When an H atom (neighbours Zn at 1.78 Å (which has 5 O); nearest O at 2.14 and 2.38 Å) with the most spin in its sphere at interstitial H (charge 0; as H on metal; nearest metals Zn at 1.8 Å, Ga at 2.7 Å, Zn at 2.9 Å, In at 2.9 Å and In at 3.2 Å) in amorphous In-Ga-Zn oxide (In:Ga:Zn = 1:1:2) is calculated with LAK on r2SCAN geometries (remark: a learned potential made the glass; the structure isn't a minimum in HSE06; this form is never the stable one in HSE06), the s contribution to the local spin moment in the PAW sphere is 0.283 electrons.
We ran LAK on r2SCAN geometries on an In atom (neighbours O at 2.10, 2.15, 2.16, 2.24, 2.25 and 2.61 Å; nearest metal Zn at 3.07 Å; 4.89 Å from the defect) at an O vacancy (charge +1; the missing O was bonded to 1 In and 2 Zn; nearest metals In at 1.4 Å, Zn at 2.5 Å, Zn at 2.8 Å, In at 3.0 Å and Zn at 3.2 Å) in a-InGaZnO (In:Ga:Zn = 2:1:3) (remark: a learned potential made the glass; this form is never the stable one in HSE06) and found that its s contribution to the local spin moment in the PAW sphere is 0.002 electrons, its α minus β p-electron population in the atom's PAW sphere is 0.001 electrons and its local d spin magnetization in the PAW sphere is 0.000 electrons.
We ran r²SCAN on an In atom (neighbours O at 2.05, 2.08, 2.14, 2.15 and 2.18 Å; nearest metal Zn at 3.03 Å; 5.15 Å from the defect) at an O vacancy holding one H (charge 0; as H on metal; the missing O was bonded to 1 Ga and 2 Zn; nearest metals Ga at 1.7 Å, Zn at 1.8 Å, Zn at 1.8 Å, In at 3.1 Å and Zn at 3.5 Å) in amorphous InGaZnO4 with a low mass density of 5.24 g cm⁻³ (remark: a learned potential made the glass; it may ionize in a larger cell; this form is never the stable one in HSE06) and found that its s contribution to the local spin moment in the PAW sphere is 0.004 electrons, its α minus β p-electron population in the atom's PAW sphere is 0.002 electrons and its local d spin magnetization in the PAW sphere is 0.001 electrons.
We ran LAK on r2SCAN geometries on an H atom (neighbours Ga at 1.58 Å (which has 4 O), Zn at 2.09 Å (4 O); nearest O at 2.66 and 2.70 Å) at an O vacancy holding one H (charge 0; as H on metal; the missing O was bonded to 1 Ga and 3 Zn; nearest metals Zn at 1.4 Å, Ga at 1.8 Å, Ga at 3.2 Å, Zn at 3.4 Å and Ga at 3.6 Å) in a-InGaZnO (In:Ga:Zn = 1:3:2) (remark: a learned potential made the glass; this form is never the stable one in HSE06) and found that its s contribution to the local spin moment in the PAW sphere is 0.000 electrons.
We ran LAK on r2SCAN geometries on a Zn atom (neighbours O at 1.93, 1.98, 1.99, 2.30 and 2.37 Å; H at 1.68 Å; nearest metal Zn at 3.00 Å; 1.68 Å from the defect) at interstitial H (charge 0; as H on metal; nearest metals Zn at 1.7 Å, Zn at 2.4 Å, Ga at 2.6 Å, Zn at 2.9 Å and Ga at 3.0 Å) in amorphous gallium-zinc oxide (1:1 Ga:Zn) (remark: a learned potential made the glass; this form is never the stable one in HSE06) and found that its s contribution to the local spin moment in the PAW sphere is -0.012 electrons, its α minus β p-electron population in the atom's PAW sphere is 0.004 electrons and its local d spin magnetization in the PAW sphere is 0.112 electrons.
When an O atom (neighbours Ga at 2.02 Å (which has 6 O), In at 2.14 Å (4 O), In at 2.27 Å (5 O), In at 2.32 Å (4 O); 2.91 Å from the defect) at an O vacancy (charge +1; the missing O was bonded to 4 In; nearest metals In at 1.9 Å, In at 2.3 Å, In at 2.5 Å, In at 2.7 Å and In at 3.6 Å) in amorphous In-Ga-Zn oxide (In:Ga:Zn = 2:1:1) is calculated with LAK on r2SCAN geometries (remark: a learned potential made the glass; this form is never the stable one in HSE06), the s contribution to the local spin moment in the PAW sphere is 0.004 electrons and the α minus β p-electron population in the atom's PAW sphere is 0.045 electrons.
We ran r²SCAN on a Ga atom (neighbours O at 1.85, 1.86 and 1.90 Å; nearest metal Zn at 3.08 Å; 2.06 Å from the defect) with the most spin in its sphere at an O vacancy (charge +1; the missing O was bonded to 1 In, 1 Ga and 1 Zn; nearest metals Ga at 2.1 Å, In at 2.1 Å, Zn at 2.5 Å, Zn at 3.2 Å and Ga at 3.4 Å) in a-InGaZnO (In:Ga:Zn = 1:3:6) (remark: a learned potential made the glass; this form is never the stable one in HSE06) and found that its s contribution to the local spin moment in the PAW sphere is 0.129 electrons, its α minus β p-electron population in the atom's PAW sphere is 0.107 electrons and its local d spin magnetization in the PAW sphere is 0.001 electrons.
We ran r²SCAN on an In atom (neighbours O at 2.06, 2.12, 2.16, 2.19 and 2.20 Å; nearest metal Ga at 2.90 Å; 4.35 Å from the defect) at an O vacancy (charge +1; the missing O was bonded to 2 In and 1 Ga; nearest metals Ga at 1.8 Å, In at 2.2 Å, In at 2.6 Å, In at 3.2 Å and In at 3.4 Å) in amorphous In-Ga oxide (In:Ga = 2:1) (remark: a learned potential made the glass; it may ionize in a larger cell; this form is never the stable one in HSE06) and found that its s contribution to the local spin moment in the PAW sphere is 0.005 electrons, its α minus β p-electron population in the atom's PAW sphere is 0.002 electrons and its local d spin magnetization in the PAW sphere is 0.000 electrons.